Computed values

Calculations on NbCs2Br4I2 in I4/mmm (in the Rb2NbBr4I2 lattice) with r²SCAN yield a density of states within about 0.2 eV of the Fermi level of 1.070 states/eV per atom.

With LDA, we obtain for GaPdNb6 in Pm-3 a density of states within about 0.2 eV of the Fermi level of 1.540 states/eV per atom.

With PBEsol, we obtain for Ni2Co3Pd2 in R3m ((11-20) in-plane biaxial strain of -1%) a density of states within about 0.2 eV of the Fermi level of 1.184 states/eV per atom, a spin polarisation near the Fermi level of -72.11 %, a largest spin moment on one atom of 1.830 μB, an energy relative to the unstrained cell of 3.056 meV/atom and a mean in-plane stress, positive in tension of -4.206 GPa.

Calculations on MnPd8 in I4/mmm with LDA yield a density of states within about 0.2 eV of the Fermi level of 1.532 states/eV per atom, a spin polarisation near the Fermi level of 18.46 % and a largest spin moment on one atom of 3.745 μB.

Calculations on Cu4IrTa in F-43m with LDA yield a density of states within about 0.2 eV of the Fermi level of 0.237 states/eV per atom, a shear modulus (Hill average) of 112.4 GPa, a Young's modulus (Hill average) of 295.5 GPa, an elastic constant C11 of 431.5 GPa, an elastic constant C12 of 181.8 GPa and an elastic constant C44 of 104.8 GPa.

Calculations on Pd4Fe3 in R3 with r2SCAN+rVV10 (remark: doubtful: the average over energy may be far from the value at the Fermi level itself, and can even change the other way) yield a density of states within about 0.2 eV of the Fermi level of 0.712 states/eV per atom.

Calculations on FeMnGe in P63/mmc (at a pressure of 9 GPa) with OFR2 yield a density of states within about 0.2 eV of the Fermi level of 0.593 states/eV per atom, a spin polarisation near the Fermi level of -3.02 % and a largest spin moment on one atom of 2.374 μB.

With PBEsol, we obtain for SnIn2Pd3Cu3Sb in Pm ((001) in-plane biaxial strain of +1.5%) a density of states within about 0.2 eV of the Fermi level of 0.284 states/eV per atom and a mean in-plane stress, positive in tension of 2.715 GPa.

With HSE06, we obtain for Mg3La3IrPd2 in P-62m a density of states within about 0.2 eV of the Fermi level of 0.549 states/eV per atom.

With r2SCAN+rVV10, we obtain for Al5Rh2Ti in P2/m a density of states within about 0.2 eV of the Fermi level of 0.462 states/eV per atom.

With AM05, we obtain for In4RhLa2Ge2 in I4/mmm a density of states within about 0.2 eV of the Fermi level of 0.442 states/eV per atom.

With MGGAC, we obtain for AlCoSc2 in P4/mmm (in the Sc2CoIn lattice) a density of states within about 0.2 eV of the Fermi level of 0.425 states/eV per atom, a mean Fermi velocity of 4.802 10⁵ m/s, a spin polarisation near the Fermi level of 0.49 % and a largest spin moment on one atom of 1.508 μB.